With r2SCAN+rVV10 with HSE06 band edges, we obtain for a hexagonal V2AlC (0001)/tetragonal PbTiO3 (100) stack (remark: this method failed a lab check: a barrier's change between two metals on one substrate) an n-SBH of 0.18 eV and a p-SBH of 2.67 eV.
With r2SCAN with HSE06 band edges, we obtain for Ta on an α-Ga2O3 (0001) substrate (remark: this method failed its lab check) an n-SBH of 0.77 eV and a p-SBH of 3.85 eV.
Calculations on Fd-3m Lu2Sn2O7(110) on Fd-3m Ge(110) with r2SCAN+rVV10 yield a work per unit area to separate the interface into two free surfaces of 1.20 J m-2, a minimum atom–atom distance between film and substrate of 1.83 Å and an interface dipole barrier of -0.76 eV.
Calculations on the a-Dy0.8Al0.2O1.5/1L MoS2 interface with DFT-r2SCAN (remark: a learned potential made the glass; this method failed its lab check) yield a gate insulator density ρ_ins of 7.389 g/cm3 and a relative permittivity of the insulating film at optical frequencies of 3.602.
Calculations on the junction between AlGaAs (75% Al) and Ge, pseudomorphic on GaAs(110) with HSE06+SOC yield a valence band offset E_v(Al0.75Ga0.25As) − E_v(Ge) of -1.092 eV, a computed energy gap of Al0.75Ga0.25As of 1.954 eV and a computed energy gap of Ge of 0.711 eV.
Calculations on the junction between InAlSb (62.5% In) and InGaSb (56.25% In), pseudomorphic on InSb(001) with HSE06+SOC (remark: a layer has next to no gap) yield a conduction band offset E_c(In0.5625Ga0.4375Sb) − E_c(In0.625Al0.375Sb) of -0.476 eV, a valence band offset E_v(In0.625Al0.375Sb) − E_v(In0.5625Ga0.4375Sb) of -0.202 eV, a computed energy gap of In0.625Al0.375Sb of 0.528 eV and a computed energy gap of In0.5625Ga0.4375Sb of -0.149 eV.
With HSE06+SOC, we obtain for the junction between InPSb (56.25% Sb) and InAlSb (43.75% In), pseudomorphic on InAs0.5625Sb0.4375(001) a conduction band offset E_c(In0.4375Al0.5625Sb) − E_c(InP0.4375Sb0.5625) of 0.870 eV, a valence band offset E_v(InP0.4375Sb0.5625) − E_v(In0.4375Al0.5625Sb) of -0.058 eV, a computed energy gap of InP0.4375Sb0.5625 of 0.328 eV and a computed energy gap of In0.4375Al0.5625Sb of 1.140 eV.
Calculations on the tetragonal CuAl2 (101)/tetragonal CuBSe2 (110) interface with r2SCAN+rVV10 (remark: this method failed a lab check: work of separation) yield a work per unit area to separate the interface into two free surfaces of 1.00 J m-2.
With r2SCAN+rVV10 with HSE06 band edges, we obtain for wurtz-stannite Cu2CdSiS4 (010) on GaSe (0001) [P63/mmc] a valence band offset E_v(Cu2CdSiS4) − E_v(GaSe) of -0.27 eV and a conduction band offset E_c(Cu2CdSiS4) − E_c(GaSe) of 0.30 eV.
With r2SCAN+rVV10, we obtain for the tetragonal TiAl (110)/tetragonal Ni2B (101) interface a work per unit area to separate the interface into two free surfaces of 4.22 J m-2, a minimum atom–atom distance between film and substrate of 2.22 Å and a Φ(TiAl) − Φ(Ni2B) of -0.78 eV.
With r2SCAN+rVV10 with HSE06 band edges, we obtain for a rhombohedral Y2C (0001)/rhombohedral AlF3 (0001) stack (remark: this method failed a lab check: a barrier's change between two metals on one substrate) an n-SBH of 1.76 eV and a p-SBH of 8.99 eV.
With r2SCAN+rVV10 with HSE06 band edges, we obtain for TiAl(101) on Ti-ended CaTiO3(010) (orthorhombic perovskite structure) an n-SBH of 0.21 eV.
With r2SCAN+rVV10, we obtain for the tetragonal PrOCl (001)/chalcopyrite CuInTe2 (001) interface a work per unit area to separate the interface into two free surfaces of 0.18 J m-2, a minimum atom–atom distance between film and substrate of 3.47 Å and an interface dipole barrier of -0.20 eV.
Calculations on the hexagonal GaN (0001)A/ε-GaSe (0001) interface with r2SCAN+rVV10 yield a work per unit area to separate the interface into two free surfaces of 0.42 J m-2, a minimum atom–atom distance between film and substrate of 1.83 Å and an interface dipole barrier of -0.26 eV.
With r2SCAN with hybrid band edges, we obtain for the a-Zr0.8Sc0.2O1.16N0.5/GaN interface (remark: a learned potential made the glass; this method failed a lab check: barrier for electrons) a conduction band offset E_c(Zr0.8Sc0.2O1.16N0.5) − E_c(GaN) of 0.653 eV.
With DFT-r2SCAN, we obtain for C49-TiSi2 on Si(110), with segregated Er an energy per unit interface area of 0.69 J m-2.
With r2SCAN+rVV10, we obtain for the β-Mo2N (101)/cubic Mg2Ge (110) interface a minimum atom–atom distance between film and substrate of 2.42 Å and an interface dipole barrier of -0.42 eV.
Calculations on ZrNi on a Ge (111) substrate with DFT-r2SCAN yield an energy per unit interface area of -0.38 J m-2.
Calculations on GdSi2 on a Si (001) substrate, with segregated Bi with DFT-r2SCAN yield an energy per unit interface area of 0.80 J m-2.
Calculations on CuPd (110) on WO3 (−101) with r2SCAN+rVV10 yield a film–substrate separation of 1.68 Å.
Calculations on Fm-3m CaSe(100) on P63/mmc InGaO3(11-20) with r2SCAN+rVV10 with HSE06 band edges yield a valence band offset E_v(CaSe) − E_v(InGaO3) of 1.89 eV and a conduction band offset E_c(CaSe) − E_c(InGaO3) of 1.44 eV.
With a dielectric-dependent hybrid+SOC, we obtain for PbZrO3/SrZrO3 on SrZrO3(001) (remark: this method failed a lab check: barrier for electrons) a conduction band offset E_c(SrZrO3) − E_c(PbZrO3) of 1.035 eV.
Calculations on the junction between SiGe (25% Ge) and SiGe (53.125% Ge), pseudomorphic on Si0.75Ge0.25(001) with HSE06+SOC yield a conduction band offset E_c(Si0.46875Ge0.53125) − E_c(Si0.75Ge0.25) of 0.144 eV, a valence band offset E_v(Si0.75Ge0.25) − E_v(Si0.46875Ge0.53125) of -0.285 eV, a computed energy gap of Si0.75Ge0.25 of 1.020 eV and a computed energy gap of Si0.46875Ge0.53125 of 0.879 eV.
With r2SCAN+rVV10, we obtain for the orthorhombic NbB (001)/cubic Dy2O3 (110) interface a minimum atom–atom distance between film and substrate of 1.99 Å and an interface dipole barrier of 1.51 eV.